Calculated properties

InAl3AsSb3 (space group Pm) by hybrid DFT (HSE06) -> calculated widest gap near the Fermi level 0.867 eV, calculated gap between filled and empty levels 0.867 eV